{"formula": "Sc-doped tetragonal (P42/nmc) HfO2 with Sc on 12.5% of cation sites and compensating vacancies on 3.12% of O sites", "case": "clamped to the polar phase's (111) plane at 0% biaxial strain, in its own lowest orientation, one quasi-random Hf28Sc4O62 cell", "xc": "HSE06 on r2SCAN+rVV10 geometries", "remark": "not checked against measurements; the tetragonal cell is distorted, and is tetragonal only on average", "calculated E_gap (counting any defect levels) [eV]": 5.94}
{"formula": "polar orthorhombic (Pca21) HfO2 with Mg on 3.12% of the cation sites and compensating vacancies on 1.56% of the O sites", "case": "(111) film at -2% biaxial strain, one quasi-random Hf31MgO63 cell", "xc": "HSE06 on r2SCAN+rVV10 geometries", "remark": "not checked against measurements", "calculated E_gap (counting any defect levels) [eV]": 5.40}
{"formula": "tetragonal P42/nmc phase of ZrO2 with 6.25% of its cations replaced by La, one adjacent cation plane after another along the c axis of the polar phase, and 1.56% of its O atoms removed for charge neutrality", "case": "stress-free, Zr30La2O63 cell", "xc": "HSE06 on r2SCAN+rVV10 geometries", "remark": "not checked against measurements", "calculated E_gap (counting any defect levels) [eV]": 5.54}
{"formula": "cation-codoped polar orthorhombic ZrO2 containing Al (9.38% of cation sites) and V (9.38% of cation sites)", "case": "stress-free, one quasi-random Zr26Al3V3O64 cell", "xc": "GGA-PBEsol", "remark": "not checked against measurements", "calculated E_gap (counting any defect levels) [eV]": 1.90}
{"formula": "polar orthorhombic (Pca21) ZrO2 with Mg on 6.25% of the cation sites and compensating vacancies on 3.12% of the O sites", "case": "(001) film at +2% biaxial strain, one quasi-random Zr30Mg2O62 cell", "xc": "r2SCAN+rVV10", "remark": "not checked against measurements", "calculated E_gap (counting any defect levels) [eV]": 4.16}
{"formula": "tetragonal (P42/nmc) ZrO2 with Al on 6.25% of the cation sites and compensating vacancies on 1.56% of the O sites", "case": "clamped to the polar phase's (111) plane at -2% biaxial strain, in its own lowest orientation, one quasi-random Zr30Al2O63 cell", "xc": "HSE06 on r2SCAN+rVV10 geometries", "remark": "not checked against measurements", "calculated E_gap (counting any defect levels) [eV]": 5.43}
{"formula": "P21/c monoclinic phase of HfO2 with Yb dopants at 6.25% of cation sites and charge-neutralizing O vacancies at 1.56% of sites", "case": "stress-free, one quasi-random Hf30Yb2O63 cell", "xc": "HSE06 on r2SCAN+rVV10 geometries", "remark": "not checked against measurements; 4f levels left out", "calculated E_gap (counting any defect levels) [eV]": 5.14}
{"formula": "t-phase Hf0.5Zr0.5O2 (space group P42/nmc) with 6.25 cation% Si", "case": "clamped to the polar phase's (111) plane at +2% biaxial strain, in its own lowest orientation, one quasi-random Hf15Zr15Si2O64 cell", "xc": "HSE06 on r2SCAN+rVV10 geometries", "remark": "not checked against measurements; the tetragonal cell is distorted, and is tetragonal only on average", "calculated E_gap (counting any defect levels) [eV]": 5.79}
{"formula": "monoclinic ZrO2 (P21/c) alloyed with Gd and Ta at 6.25% and 6.25% of the metal sites, respectively", "case": "stress-free, one quasi-random Zr28Gd2Ta2O64 cell", "xc": "HSE", "remark": "not checked against measurements; 4f levels left out", "calculated E_gap (counting any defect levels) [eV]": 5.15}
{"formula": "polar orthorhombic (Pca21) Hf0.5Zr0.5O2", "case": "(001) film at +3% biaxial strain, one quasi-random Hf16Zr16O64 cell, uniform polarization reversal with the polar and spacer layers swapping roles", "xc": "HSE06 on r2SCAN+rVV10 geometries", "calculated E_gap (at the transition state) [eV]": 5.77}
{"formula": "monoclinic ZrO2 (space group P21/c) in which yttrium substitutes for 6.25% of the cations, filling one by one consecutive cation layers normal to b of the polar phase, and 1.56% of the oxygen sites are left empty to compensate", "case": "stress-free, Zr30Y2O63 cell", "xc": "HSE06 on r2SCAN+rVV10 geometries", "remark": "not checked against measurements", "calculated E_gap (counting any defect levels) [eV]": 5.03}
{"formula": "ZnO in the wurtzite structure with 6.25% of its O atoms removed without charge compensation", "case": "stress-free, Zn48O45 cell, uniform polarization reversal through the layered hexagonal structure", "xc": "HSE06 on r2SCAN+rVV10 geometries", "calculated E_gap (at the transition state) [eV]": 2.68}
{"formula": "wurtzite Al0.67Sc0.33N with Ti on 2.08% of the cation sites and C on 2.08% of the anion sites", "case": "stress-free, one quasi-random Al31Sc16TiCN47 cell", "xc": "HSE06 on r2SCAN+rVV10 geometries", "remark": "this method missed its lab check", "calculated E_gap (counting any defect levels) [eV]": 3.92}
{"formula": "Ti-doped monoclinic Hf0.5Zr0.5O2 (P21/c) with 6.25% of cation sites substituted", "case": "clamped to the polar phase's (001) plane at 0% biaxial strain, in its own lowest orientation, one quasi-random Hf15Zr15Ti2O64 cell", "xc": "HSE06 on r2SCAN+rVV10 geometries", "remark": "not checked against measurements", "calculated E_gap (counting any defect levels) [eV]": 4.73}
{"formula": "layered hexagonal Zn0.67Mg0.33O, held flat, with Y substituted on 4.17% of cation sites and 2.08% of cation sites left vacant for charge compensation", "case": "stress-free, one quasi-random Zn29Mg16Y2O48 cell", "xc": "GGA-PBEsol", "remark": "the same calculation in HSE06 missed its lab check", "calculated E_gap (counting any defect levels) [eV]": 1.42}
{"formula": "rock-salt GaN co-doped with 25 at.% Mg and 12.5 at.% Nb (cation basis)", "case": "stress-free, one quasi-random Ga30Mg12Nb6N48 cell", "xc": "HSE06 on r2SCAN+rVV10 geometries", "remark": "this method missed its lab check", "calculated E_gap (counting any defect levels) [eV]": 2.56}